First-principles data

ilmenite nickel titanate, substitutional selenium on the titanium site (Se_Ti), 1 in every 8 substituted
functional: DD-RSH-CAM
remark: not the ground state
computed maximum bandgap in the neighbourhood of the Fermi energy: 4.167 eV
computed E_gap (HOMO-LUMO): 4.167 eV
M_tot per cell: 16 μB
largest atomic spin magnetic moment: 1.819 μB